Simulation summary

## one adsorbed tin atom at a step with a triangular microfacet (B type) on the (111) surface of palladium
transition-state theory on RPBE with PBEsol's prefactor results
remark: the same calculation in r2SCAN+rVV10 missed its lab check on barriers; the slab's magnetism may be an artefact; only a scale, as the barrier is under 3 kT
intralayer hop rate per path on the terrace, 250 °C: 1.2e+11 s⁻¹
intralayer hop rate per path on the terrace, 400 °C: 2.1e+11 s⁻¹

## Mn at the Σ3 (110) twist grain boundary in bcc Mo, substituting for Mo, 2.37 solute atoms per nm²
r²SCAN + Landauer transport results
remark: this method missed its lab check on pure metals' clean boundaries; the functionals differ widely on the added resistance; what a magnetic solute adds depends strongly on the functional; the functionals differ on the solute's moment; may not be converged
specific resistance, ↑ spin channel only: 1.82 fΩ m²
spin-down specific resistance: 1.76 fΩ m²

## monolayer NbOClI in the NbOI2 structure with alternating Cl and I bridges and metal–metal dimers across the Cl bridges, antipolar, every other row of unit cells flipped, at the polar lattice constant
r²SCAN+rVV10 results
remark: not checked against measurements
relative energy vs. the polar state: -0.1 meV per 8-atom cell

## Si3H8 adsorbed on silicon-terminated RhSi(011) with the MnP structure (lattice axes b < a < c) and a precoverage of 8.8 Cl per nm², lateral cell area: 1.58 nm²
r²SCAN+rVV10//rev-vdW-DF2 results
remark: the same calculation in rev-vdW-DF2 missed its lab check on clean surfaces; an adsorbed state may be short-lived; it may split as it lands
shift in adsorption energy vs. the clean surface (positive if weaker): 0.52 eV

## bilayer of MoSiGeN4 (N-Ge-N-Mo-N-Si-N from the bottom) on MoSi2N4 in AbBcBbA BcCaCcB stacking, stacking listed bottom to top, anions in uppercase, layers strained to a common in-plane lattice constant
r²SCAN+rVV10 results
remark: not checked against measurements
d_int (distance between the layers' facing atomic planes): 2.905 Å
potential step (top vacuum minus bottom vacuum): 709.4 mV
interlayer shear mode (SM) frequency for rigid layers: 19.2 cm^-1
interlayer breathing mode frequency in the rigid-layer approximation: 33.1 cm^-1
bottom-to-top interlayer electron transfer Δn: -2.46 ×10¹² cm⁻²

## HfZrO4 [Pc], vacancy of O next to a vacancy of O, on the O site with 2 Hf + 2 Zr neighbours at a mean 2.19 Å and the O site with 2 Hf + 2 Zr neighbours at a mean 2.19 Å, net spin 1 μB at charge +1 and 0 μB at charge 0, in a metastable form at charge +1
HSE06 results
remark: such energies were too low in their lab check
vertical transition energy for radiative electron capture, initial charge state +1: 0.94 eV
vertical photoionisation energy for electron release from charge state 0: 2.50 eV

## SnO2 (amorphous), reaction Sn-O + H2O → Sn-OH + H-O of one molecule with one Sn-O bond, in the pristine host without the molecule, for one 2.05 Å bond chosen as representative, with 6 O around the target Sn and 3 Sn around the leaving O, at 102° and 130° to the bond
r²SCAN+rVV10 results
remark: a learned potential made the glass
Bader atomic charge Q of the attacked tin centre: 2.55 e
Bader effective charge of the departing O atom: -1.29 e

## clean InAs(001)-β2(2×4), reaction Ga(CH3)3(g) → Ga(CH3)2* + CH3* (dissociative adsorption) at the two atoms of one dimer (bare As and bare As), top-layer dimer, 2.96 nm² cell
r²SCAN+rVV10 results
transition-state interatomic distance of the Ga–As bond made in the reaction: 4.31 Å
transition-state interatomic distance of the C–As bond made in the reaction: 2.27 Å
TS bond length of the Ga–C bond that is cleaved: 2.45 Å
νi(TS), lower bound: 141 cm^-1

## polar orthorhombic (Pca21) Hf0.5Zr0.5O2 with Y on 3.12% of the cation sites and F on 1.56% of the anion sites, stress-free, one quasi-random Zr16Hf15YO63F cell, uniform polarization reversal with the polar and spacer layers swapping roles
r²SCAN results
remark: the same calculation in r2SCAN+rVV10 missed its lab check; another path to the same state is lower; real films switch at far lower fields
intrinsic coercive field from the maximum slope of the switching path, forward: 13.6 MV/cm
backward intrinsic coercive field (maximum-slope estimate from the switching path): 11.4 MV/cm

## an O vacancy near the interface of HfSiO4 on Si(001), 2.7 Å into the amorphous HfSiO4 from interface 1, the upper (001) face of Si against HfSiO4, total charge +1, reaction: H in the O vacancy → the vacancy + H on a nearby anion
HSE06 results
remark: one path at one site in one model; the products have a lower arrangement; not checked against measurements
reverse barrier: 0.14 eV
ΔE = E_final − E_initial: 1.60 eV

## amorphous In-Ga-Zn-O (In:Ga:Zn = 1:1:2), Zn atom (bonded to 4 O; 2.99 Å from the defect) at interstitial H (charge +1; as a hydroxyl; nearest metals Ga at 2.5 Å, In at 2.6 Å, In at 2.7 Å, Ga at 2.9 Å and Zn at 3.0 Å)
HSE06 on r²SCAN geometries results
remark: such values missed their lab check; a learned potential made the glass
⁶⁷Zn quadrupolar coupling constant C_Q: -11.8 MHz

## gas-phase protolysis WH2Cp2 + CH3C(O)OH → WH(CH3C(O)O)Cp2 + H2
PBE0-D3(BJ)//ωB97X-D3(BJ) results
remark: the same calculation in ωB97M-V missed its lab check on activation energies
singlet TS enthalpy relative to isolated reactants (T = 298 K): 159.4 kJ/mol

## Al(N(CH3)2)2(Me-amd) adsorbed on Al/Cu-terminated θ-CuAl2(101), Me-amd: N,N'-dimethylacetamidinate
rev-vdW-DF2 results
remark: this method missed its lab check on binding energies
G_ads (harmonic), 10 Pa, 200 °C: -0.36 eV
G_ads (harmonic), 10 Pa, 300 °C: 0.01 eV
G_ads (harmonic), 10 Pa, 400 °C: 0.38 eV

## C diffusion along the Σ3 (112)[1-10] symmetric tilt grain boundary in fcc Ir
GGA-PBEsol results
remark: the same calculation in r2SCAN missed its lab check
energy of substitutional C relative to the lowest-energy C configuration there: 1.22 eV
energy of interstitial C above the most favourable C configuration there: 0.00 eV

## subsurface interstitial Cl under the Al/Ru-terminated RuAl(110) surface, 1.3 Cl atoms/nm², most stable site 2.15 to 4.3 Å deep
rev-vdW-DF2 results
remark: metastable, as a structure with a displaced host atom lies lower
vibrational wavenumber of Cl in the frozen host (lowest of its three modes): 257 cm^-1
frequency ν of the second stiffest of the three localized Cl modes with the host held fixed: 320 cm^-1
largest of the three chlorine vibration frequencies in the rigid-lattice approximation: 425 cm^-1

## wurtzite AlN with Zn on 8.33% of the cation sites and Ti on 8.33% of the cation sites, (0001) film at -1% biaxial strain, one quasi-random Al40Zn4Ti4N48 cell, uniform polarization reversal through the layered hexagonal structure
LDA results
remark: not checked against measurements
polarization reversal barrier: 400.3 meV per formula unit
energy difference between the reversed and initial states at fixed dopant positions: 3.5 meV per formula unit
Psp (half the switching charge along c): 136.9 μC cm⁻²